Computed values

InSiTe (R-3m), I-for-Te substitution, Δμ at the growth limit of lowest defect ΔH_f by r2SCAN+rVV10 with HSE06 band edges -> formation energy with Fermi level in mid gap 0.64 eV
TaV2O6 (P42/mnm) by DFT-r2SCAN -> site moments (Ta) 0.04 μB, site moments (V) 1.20 μB
olivine-type Ca2SiSe4, La-for-Ca substitution, 4c site (0.23, 0.25, 0.48), most favorable growth conditions for this defect by r2SCAN+rVV10 with HSE06 band edges -> formation energy with Fermi level at valence band top (charge +1) -0.96 eV
cubic BaTiO3 (Pm-3m), (100) slab, top layer half a plane of TiO2, then BaO, from the bulk band edges by DFT-HSE06 -> electron affinity 3.54 eV [measured: BaTiO3 (P4mm): electron affinity = 3.82 eV]